Calculated properties

- amorphous In-Ga-Zn oxide (In:Ga:Zn = 4:2:3), O atom (bonded to 2 In and 1 Ga; 3.19 Å from the defect) at an O vacancy holding two H (charge 0; as two H on metals; the missing O was bonded to 2 In and 2 Ga; nearest metals Ga at 1.7 Å, Ga at 2.2 Å, In at 2.4 Å, In at 2.4 Å and Zn at 3.6 Å): HSE06 on r²SCAN geometries (remark: such values missed their lab check; a learned potential made the glass) ¹⁷O QCC (C_Q) 5.35 MHz
- amorphous In-Ga oxide (In:Ga = 1:1), O atom (bonded to 1 In and 2 Ga at 1.86 to 2.19 Å), defect-free, quenched sample 1: LAK on r²SCAN geometries (remark: such values missed their lab check; a learned potential made the glass) ¹⁷O QCC (C_Q) 4.82 MHz
- amorphous 2:2:1 indium-gallium-zinc oxide, O atom (bonded to 1 In and 2 Ga; 2.78 Å from the defect) at interstitial H (charge -1; as a hydroxyl; nearest metals Zn at 2.5 Å, Ga at 2.5 Å, In at 2.8 Å, Zn at 2.8 Å and In at 3.0 Å): LAK on r²SCAN geometries (remark: such values missed their lab check; a learned potential made the glass; metals trap two of the electrons, and in HSE06 such forms are almost never as stable as charge +1) ¹⁷O QCC (C_Q) 5.15 MHz
- amorphous 10:1:1 indium-gallium-zinc oxide, O atom (bonded to 4 In at 2.07 to 2.19 Å), defect-free, quenched sample 1: HSE06 on r²SCAN geometries (remark: such values missed their lab check; a learned potential made the glass) ¹⁷O QCC (C_Q) -2.07 MHz
- InGaZnO4 in the amorphous phase, O atom (bonded to 1 In and 2 Ga; 2.86 Å from the defect) at interstitial H (charge -1; as H on metal; nearest metals Ga at 1.7 Å, Zn at 1.8 Å, Ga at 2.9 Å, Zn at 2.9 Å and Ga at 3.2 Å): r²SCAN (remark: such values missed their lab check; a learned potential made the glass; usually not the lowest form at this charge) ¹⁷O QCC (C_Q) 5.04 MHz, asymmetry parameter η of the electric field gradient tensor 0.27
- Ga2O3 in the amorphous phase, O atom (neighbours Ga at 1.84 Å (which has 4 O), Ga at 1.90 Å (5 O), Ga at 1.91 Å (5 O); 3.94 Å from the defect) at an O vacancy holding two H (charge 0; as two H on metals; the missing O was bonded to 3 Ga; nearest metals Ga at 1.7 Å, Ga at 1.9 Å, Ga at 2.1 Å, Ga at 2.9 Å and Ga at 3.2 Å): HSE06 on r²SCAN geometries (remark: such values missed their lab check; a learned potential made the glass) ¹⁷O QCC (C_Q) 6.12 MHz, asymmetry parameter η of the electric field gradient tensor 0.74
- amorphous In-Ga-Zn oxide (In:Ga:Zn = 1:4:1), O atom (bonded to 3 Ga at 1.88 to 1.96 Å), defect-free, quenched sample 2: r²SCAN (remark: such values missed their lab check; a learned potential made the glass) ¹⁷O QCC (C_Q) 6.09 MHz, asymmetry parameter η of the electric field gradient tensor 0.10
- amorphous 2:1:1 indium-gallium-zinc oxide, O atom (bonded to 2 In, 1 Ga and 1 Zn at 1.88 to 2.17 Å), defect-free, quenched sample 1: r²SCAN with semicore states (remark: such values missed their lab check; a learned potential made the glass) ¹⁷O QCC (C_Q) -3.56 MHz
- amorphous 2:1:3 indium-gallium-zinc oxide, O atom (of a hydroxyl; neighbours Zn at 2.03 Å (which has 3 O), Zn at 2.08 Å (5 O), Zn at 2.09 Å (4 O), Zn at 2.20 Å (5 O); H at 1.059 Å; 1.06 Å from the defect) at interstitial H (charge -1; as a hydroxyl; nearest metals Zn at 2.3 Å, Zn at 2.4 Å, Zn at 2.5 Å, In at 2.5 Å and Zn at 2.7 Å): HSE06 on r²SCAN geometries (remark: such values missed their lab check; a learned potential made the glass; it may ionize in a larger cell; metals trap two of the electrons, and in HSE06 such forms are almost never as stable as charge +1; includes a lasting rearrangement of the glass) ¹⁷O QCC (C_Q) 1.45 MHz, asymmetry parameter η of the electric field gradient tensor 0.77
- amorphous gallium-zinc oxide (5:1 Ga:Zn), O atom (bonded to 2 Ga and 2 Zn; 2.66 Å from the defect) at an O vacancy holding two H (charge 0; as two H on metals; the missing O was bonded to 2 Ga and 2 Zn; nearest metals Zn at 1.8 Å, Ga at 2.0 Å, Ga at 2.1 Å, Zn at 2.3 Å and Ga at 3.3 Å): HSE06 on r²SCAN geometries (remark: such values missed their lab check; a learned potential made the glass) ¹⁷O QCC (C_Q) -3.48 MHz
- amorphous 3:1:2 indium-gallium-zinc oxide, O atom (bonded to 2 In and 2 Zn; 3.85 Å from the defect) at interstitial H (charge -1; as H on metal; nearest metals In at 1.8 Å, In at 2.0 Å, In at 2.8 Å, In at 3.0 Å and In at 3.4 Å): LAK on r²SCAN geometries (remark: such values missed their lab check; a learned potential made the glass; usually not the lowest form at this charge; includes a lasting rearrangement of the glass) ¹⁷O QCC (C_Q) -2.05 MHz
- amorphous 1:1:2 indium-gallium-zinc oxide, O atom (bonded to 1 Ga and 2 Zn; 3.94 Å from the defect) at an O vacancy holding one H (charge +1; as H on metal; the missing O was bonded to 1 In, 1 Ga and 1 Zn; nearest metals Ga at 1.6 Å, In at 2.1 Å, Zn at 2.4 Å, Zn at 3.2 Å and Zn at 3.3 Å): HSE06 on r²SCAN geometries (remark: such values missed their lab check; a learned potential made the glass) ¹⁷O QCC (C_Q) 4.56 MHz